With DFT-PBEsol, we obtain for iron on the rhodium site (site 2 of 2) in trigonal SrRh2P2 (#154) (1 in 12) an energy of substitution of 0.7 eV.
Calculations on the (10-10) surface of Zr3NiCu2Al3 (P-62m) (16.9 Å film) with DFT-HSE06 yield a calculated VBM–CBM gap of 0.0 eV.